Calculated properties

According to r²SCAN, Ti at the Σ3 (111)[1-10] symmetric tilt grain boundary in fcc Rh (most stable site, one solute atom per 0.75 nm²) has a d_min(Ti-Rh) at the Ti solute of 2.66 Å, a Bader partial charge of the Ti impurity atom of 1.55 e and a V_Vor(Ti solute) of 13.5 Å^3.